DFT results

formula & system & method & remark & log10 reaction rate (s⁻¹ per free site, from gas, 1 Torr, 25 °C) & log10 reaction rate (s⁻¹ per free site, from gas, 1 Torr, 250 °C) & log10 reaction rate (s⁻¹ per free site, from gas, 1 Torr, 600 °C) & log10(k/s⁻¹) for barrier crossing from the adsorbed state at 25 °C & log10(k/s⁻¹) for barrier crossing from the adsorbed state at 250 °C & log10(k/s⁻¹) for barrier crossing from the adsorbed state at 600 °C \\
\hline
Si(110) with a single fluorine atom chemisorbed on each first-layer silicon atom & etch step (*Si)(*SiF)2SiF + HF(g) → (*SiF)2SiF2 + *SiH (HF breaking the Si-Si back bond), lateral cell size: 1.25 nm² & transition-state theory on r²SCAN+rVV10 & this method missed its lab check on barriers & -19.8 & -9.9 & -4.6 & -15.0 & -3.5 & 2.6 \\